{"compound": "MnPtSb", "space_group": "F-43m", "system": "(110) surface, 4.4 Å film", "method": "r2SCAN", "remark": "doubtful: it includes the strain energy of another functional's geometry", "surface energy [J/m2]": 1.10}
{"compound": "Ta2HfV2C5 (0 1 0)", "space_group": "Immm, #71", "system": "thickness t = 8.8 Å", "method": "PBE", "remark": "doubtful: it includes the strain energy of another functional's geometry", "surface energy [J/m2]": 1.38}
{"compound": "B27 FeB (0 0 1)", "system": "thickness t = 9.9 Å", "method": "rev-vdW-DF2", "remark": "doubtful: it includes the strain energy of another functional's geometry", "surface energy [J/m2]": 3.29}
{"compound": "Sr2NI (11-20)", "space_group": "R-3m, #166", "system": "thickness t = 7.9 Å", "method": "PBEsol+D3(BJ)", "surface energy [J/m2]": 0.90}
{"compound": "GeSiO4 (1 0 0)", "space_group": "Cmmm, #65", "system": "thickness t = 12.1 Å", "method": "WC", "remark": "doubtful: it includes the strain energy of another functional's geometry", "surface energy [J/m2]": 1.41}
{"compound": "AgFeAs", "space_group": "P4/nmm", "system": "(001) surface, 18.3 Å film", "method": "PBEsol", "remark": "doubtful: it includes the strain energy of another functional's geometry", "surface energy [J/m2]": 0.85}
{"compound": "MoW2Ta (0 0 1)", "space_group": "C2/c, #15", "system": "thickness t = 9.0 Å", "method": "PET-OMat-S (machine-learned potential)", "surface energy [J/m2]": 2.94}
{"compound": "D019 SnNi3 (0001)", "system": "thickness t = 10.5 Å", "method": "WC", "remark": "doubtful: it includes the strain energy of another functional's geometry", "surface energy [J/m2]": 1.63}
{"compound": "In3PAs2 (1 0 0)", "space_group": "Imm2, #44", "system": "thickness t = 8.5 Å", "method": "PW91", "remark": "doubtful: it includes the strain energy of another functional's geometry", "surface energy [J/m2]": 0.48}
{"compound": "In3NPSb (11-20)", "space_group": "P3m1, #156", "system": "thickness t = 4.0 Å", "method": "r2SCAN", "remark": "doubtful: it includes the strain energy of another functional's geometry", "surface energy [J/m2]": 0.26}
{"compound": "wurtzite BP (10-10)", "system": "thickness t = 13.9 Å", "method": "LDA", "remark": "doubtful: it includes the strain energy of another functional's geometry", "surface energy [J/m2]": 1.74}
{"compound": "FeNi (11-20)", "space_group": "R-3m, #166", "system": "thickness t = 8.8 Å", "method": "MACE-MPA-0 (machine-learned potential)", "surface energy [J/m2]": 2.50}